Calculated properties

Q: What does GGA-PBE give for a neutral cadmium vacancy (V_Cd) in ordered Zn₀.₅Cd₀.₅Se in #160 (supercell size: 28 atoms)?
A: The largest spin moment on one atom is 0.000 μB.

Task: estimate the MS2 result for a neutral Se-on-Mo antisite (next to 3 S and 3 Se) in Mo2SSe3 in P3m1 (24-atom cell, from the pure elements) (remark: doubtful: it includes the strain energy of another functional's geometry).
Answer: formation energy 5.72 eV

Task: estimate the GGA-PBEsol result for a neutral fluorine interstitial (Fᵢ) in germanium in #141 (+1% biaxial strain in the (001) plane, 32-atom supercell).
Answer: largest shift of a host atom 0.041 Å

Q: What does r²SCAN give for the (001) surface of FeB in Cmcm (7.4 Å film)?
A: The net magnetic moment is 0.91 μB/atom.

In the lab, the (110) surface of InSb (F-43m) shows an electron affinity of 4.59 eV (single crystal, (110) face, photoelectric threshold minus gap).
Task: estimate the GGA-PBEsol result for the zinc-blende indium antimonide(1 1 0) surface (t_film = 13.9 Å).
Answer: electron affinity 3.99 eV

Task: estimate the GGA-PBEsol result for GdYN2 in P4/mmm.
Answer: density of states within about 0.2 eV of the Fermi level 0.040 states/eV per atom, spin polarisation near the Fermi level 62.48 % and largest spin moment on one atom 6.786 μB

Q: What does GGA-PBE give for Ag substituting for Ni (next to 1 Ge, 6 Ni and 6 Si) in Ni4GeSi3 in R3 (1 in 16)?
A: The lattice constant a is 6.473 Å, the lattice constant c is 8.165 Å, the mean distance from the doped site to its 13 nearest neighbours is 2.747 Å and the change in volume per atom is 3.071 %.

Q: What does PBE+D4 give for a 2D slab of ordered In₀.₇₅Ga₀.₂₅Se in #8 (2-layer)?
A: The theoretical smallest direct gap is 1.119 eV.

Q: What does PBE+D3(BJ) give for neutral arsenic on the antimony site (As_Sb) (site 3 of 3) in AsSb₃Se₃Te₃ in #8 (supercell size: 30 atoms)?
A: The theoretical gap between filled and empty levels is 0.088 eV.

Q: What does MACE-MPA-0 (machine-learned potential) give for Ta₃CoW₂Mo₃ in #146?
A: The volume is 16.1 Å³/atom.

Task: estimate the PET-MAD-S 1.6 (machine-learned potential) result for VW₂Ge₂Si₄ in #69.
Answer: lowest optical phonon at the zone centre (negative if imaginary) 132.6 cm⁻¹

Q: What does GGA-PBE give for the (010) surface of Al2PSb in Cm (6.2 Å film)?
A: The electron affinity is 5.03 eV.

Task: estimate the r2SCAN+rVV10 result for spinel cadmium indate in #227.
Answer: theoretical band gap 1.33 eV

Q: What does rVV10 give for a 2D slab of ordered Bi₂S₁.₅Se₁.₅ in #6 (layer number N = 1)?
A: The mean distance to the nearest neighbour is 2.757 Å, the height between the outermost atoms is 11.21 Å, the lattice constant a is 4.112 Å and the lattice constant b is 11.36 Å.

Task: estimate the GGA-PBE result for YSc₃Al₂N₆ in #5.
Answer: density 4.485 g/cm³, mean distance to the nearest neighbour 2.139 Å, lattice constant a 5.534 Å, lattice constant b 9.384 Å, lattice constant c 5.526 Å and β of the conventional cell 111.0 °

Task: estimate the RPBE+D3 result for the ordered Bi₂S₁.₅Te₁.₅(0 1 0) surface in #8 (t_film = 4.2 Å).
Answer: electron affinity 3.27 eV